r2SCAN+rVV10, for the best-conducting or the mean polarisation predicts that tetragonal NbZn2Ga in P4/mmm (remark: above a zero of ε1 at 1.18 eV that is too damped to count) has a lowest plasmon energy (best-conducting or mean polarization) of 15.80 eV.
Boltzmann equation in r2SCAN gives stannite CuZn2InS4 a proportion of κ_L due to wave-like phonon tunnelling at 300 K (Boltzmann equation, r2SCAN) of 1.45 %, a κ_ph anisotropy ratio (max/min, 300 K, r2SCAN-BTE) of 1.01, a smallest eigenvalue of the κ_L tensor at 300 K (r2SCAN-BTE) of 13.55 W/mK, a mean fractional phonon linewidth at T = 300 K from r²SCAN Boltzmann transport calculations of 1.55 %, a κ_l,avg (300 K, phonon BTE, r2SCAN) of 13.61 W/mK and a r²SCAN κ_l,avg at T = 300 K and grain size d = 20 nm of 2.34 W/mK.
r²SCAN predicts that cubic yttrium platinum antimonide (YPtSb) in F-43m has a hydrostatic piezoelectric coefficient d_h of 0.0 pC/N, a maximum shear piezoelectric coefficient of 6.7 pC/N and a largest squared coupling factor of the thickness-shear mode of 1.4 %.
strained cells' stresses (r2SCAN) gives orthorhombic La3AlS6 in Cmc21 a longitudinal modulus used as AMSET input of 95 GPa.
HSE gives hexagonal ordered In0.25Ga0.75Te in P63mc a calculated band gap of 1.19 eV.
r2SCAN+rVV10 predicts that monoclinic NiBSe3 in C2/m has a cell volume per atom of 18.0 A^3/atom.
r2SCAN+U gives cubic SrCu3Mn4O12 in Im-3 a maximum on-site magnetic moment of 2.61 μB, a saturation magnetic polarisation J_s of 0.55 T and an energy by which FM order is favored over the best competing order of -60 meV per magnetic atom.
r2SCAN+rVV10 gives the (310) surface of NaIn5S8 in F-43m (remark: perhaps lowered by a distortion) a γ_surf of 0.55 J/m2.
r²SCAN predicts that MgSb2O4 in P42/mbc has an optical dielectric constant of 4.20, a lowest zone-centre optical mode frequency of 57 cm^-1, a highest Γ-point phonon frequency including LO–TO splitting of 751 cm^-1 and an average polar-mode frequency ⟨ω⟩ of 171 cm^-1.
r²SCAN predicts that rhombohedral CrTiN2 in R-3m has an incompressibility of 280 GPa.
r²SCAN gives monoclinic ordered In0.25Ga0.75N in Cm an incompressibility of 177 GPa.
r2SCAN+rVV10 predicts that trigonal ordered Mg0.2Zn0.8Se in P3m1 has a calculated band gap of 2.00 eV.